Simulation summary

We ran r²SCAN on orthorhombic Au1 Pd1 (Pmma) and found that its product of resistivity and electron mean free path along the least favourable axis is 16.1 ×10⁻¹⁶ Ω m². When orthorhombic Al1 Li1 P2 Rb2 (Ibam) is calculated with r2SCAN+rVV10, the me* is 0.52 m₀. When cubic Ba2CmIrO6 (Fm-3m) is calculated with r²SCAN, the calculated band gap Eg is 0.00 eV. When LaNiSb2 (P4/nmm) is calculated with r²SCAN, the per-atom electron population of the occupied La(5d) states is 2.2, the band center ε_5d − EF of occupied La states is -2.57 eV, the per-atom electron population of the occupied La(4f) states is 0.2, the band center ε_4f − EF of occupied La states is -1.66 eV, the per-atom electron population of the occupied Ni(3d) states is 9.0 and the band center ε_3d − EF of occupied Ni states is -1.70 eV. When tetragonal Ga1 Ni9 Sn2 (P4/mmm) is calculated with r²SCAN, the average Ni Bader charge is -0.18 e, the average Ga Bader charge is 0.44 e and the average Sn Bader charge is 0.58 e. When tetragonal Mg1 Rh4 Si3 Y2 (P-4m2) is calculated with r²SCAN, the G-modulus is 41.3 GPa, the modulus of elasticity is 113 GPa, the Poisson's ratio ν is 0.37, the ρ is 6.86 g/cm³, the incompressibility K is 149 GPa and the universal elastic anisotropy index is 0.90. When orthorhombic La3 Sc2 Zn3 (Immm) is calculated with r²SCAN, the free-carrier plasma frequency is 2.08 eV, the Fermi velocity vF (rms) is 2.12 ×10⁵ m/s, the bulk resistivity × electron mean free path is 26.4 ×10⁻¹⁶ Ω m², the lowest plasma frequency ωp is 1.23 eV, the highest plasma frequency ωp in any direction is 2.76 eV and the product of resistivity and electron mean free path along the most favourable axis is 15.9 ×10⁻¹⁶ Ω m². When tetragonal La1 Si2 Zn2 (P4/mmm) is calculated with r²SCAN, the volume per atom is 18.7 Å³/atom. When orthorhombic B4 Mn1 Mo1 W2 (Pmm2) is calculated with r²SCAN, the dNN(B–B) is 1.84 Å, the minimum Mn–B interatomic distance is 2.23 Å, the minimum W–B interatomic distance is 2.29 Å and the minimum Mo–B interatomic distance is 2.31 Å. When monoclinic Na1 O12 Sb3 Sr4 (P2_1/c) is calculated with r²SCAN, the average Bader volume per Na atom is 6.9 Å³, the average Bader volume per Sr atom is 16.3 Å³, the average Bader volume per Sb atom is 9.1 Å³ and the average Bader volume per O atom is 14.0 Å³. When rhombohedral Mg4 Mn1 N8 Nb3 (R-3m) is calculated with r²SCAN, the R at λ = 450 nm is 29 %, the R at λ = 550 nm is 20 %, the R at λ = 633 nm is 25 % and the R at λ = 650 nm is 23 %. We ran r²SCAN on Sc3Ir2PdSn3 (P-62m) and found that its Sc 3d partial density of states at the Fermi level per eV per Sc atom is 0.24, its Ir 5d partial density of states at the Fermi level per eV per Ir atom is 0.14, its Pd 4d partial density of states at the Fermi level per eV per Pd atom is 0.046, its Sn 5s partial density of states at the Fermi level per eV per Sn atom is 0.006 and its Sn 5p partial density of states at the Fermi level per eV per Sn atom is 0.14. When orthorhombic Al2AmCmO6 (Imm2) is calculated with r²SCAN, the me* is 3.60 m₀. When rhombohedral S3 Sb4 (R-3m) is calculated with r2SCAN+rVV10 (remark: metallic, and in good metals electrons carry most of the heat), the bulk-to-shear modulus ratio is 1.82, the longitudinal speed of sound is 3.40 km/s, the shear-wave speed cs is 1.92 km/s, the average sound velocity is 2.13 km/s, the Debye temperature θD is 213 K and the minimum lattice thermal conductivity is 0.45 W/(m·K). When monoclinic Cu12 Mo3 O36 S5 (Pm) is calculated with r2SCAN+U, the calculated band gap Eg is 1.45 eV. When orthorhombic Ge1 O2 S1 Sr1 (Cmcm) is calculated with r2SCAN shifted to the HSE06 gap, the n(0) is 1.92, the high-frequency dielectric constant ε∞ is 3.67, the optical constant n at 589 nm is 1.96, the Δn (long-wavelength limit) is 0.030, the birefringence at 589 nm is 0.037 and the Abbe's number is 33. When tetragonal Al2 Ga1 Yb1 Zn1 (I4mm) is calculated with r²SCAN, the free-carrier plasma frequency is 3.88 eV, the Fermi velocity vF (rms) is 5.60 ×10⁵ m/s, the bulk resistivity × electron mean free path is 19.9 ×10⁻¹⁶ Ω m², the lowest plasma frequency ωp is 2.42 eV, the highest plasma frequency ωp in any direction is 4.44 eV and the product of resistivity and electron mean free path along the most favourable axis is 15.7 ×10⁻¹⁶ Ω m². We ran r2SCAN+rVV10 on tetragonal Ce4 Ge1 Po3 (I4/mmm) and found that its net spin moment is 0.58 μB per atom. We ran r2SCAN+rVV10 on monoclinic As2 Au4 Ba1 (C2/m) and found that its average Ba Bader charge is 1.44 e, its average Au Bader charge is -0.33 e and its average As Bader charge is -0.07 e. When cubic Pt3 S2 Sb2 (I2_13) is calculated with r²SCAN, the CIELAB lightness L* is 76, the CIE a* is 0.00, the colour coordinate b* is 8 and the CIELAB chroma is 8. When orthorhombic Mg1 P2 Sr2 (Ibam) is calculated with r2SCAN+rVV10, the energy separation ΔE to the next valence band is 0.21 eV. We ran r²SCAN on Sr2Mg2GeSi (P-6m2) and found that its energy separation ΔE to the next valence band is 0.00 eV. We ran r²SCAN on tetragonal Ag2 Zr3 (I4/mmm) and found that its G-modulus is 44.4 GPa, its modulus of elasticity is 117 GPa, its Poisson's ratio ν is 0.32, its ρ is 7.89 g/cm³, its incompressibility K is 106 GPa and its universal elastic anisotropy index is 1.4. We ran r²SCAN on tetragonal Ag1 F11 Pt2 (I4/mcm) and found that its average spin moment ms per Pt site including the moments it induces is 1 Bohr magnetons.